Computed values

| Compound | Symmetry | Case | Method | Result |
|---|---|---|---|---|
| Ba2TaSnO6 | P4/mmm, No. 123 | - | r²SCAN+SOC | volume 14.5 Å³ per atom |
| InGa3As4 | Pmm2, No. 25 | +0.5% biaxial strain in the (010) plane | AM05 | volume 24.8 Å³ per atom |
| KSr2O6I | R-3 | - | HSE06+BSE | exciton binding energy (lowest direct state) 2.033 eV; index of refraction at 589 nm (excitons included) 1.846 |
| RbScTe2 | R-3m, No. 166 | +1% uniaxial strain along [1-100], other dimensions held | DFT-PBEsol | lowest optical-branch frequency at the BZ center (negative for an imaginary mode) 65.96 cm-1 |